According to r2SCAN, GaKSi [P-6m2, hexagonal] has a c-axis length of 5.444 angstrom, a ρ<sub>calc</sub> of 2.803 g cm⁻³ and an avg. NN distance r<sub>NN</sub> of 2.805 angstrom.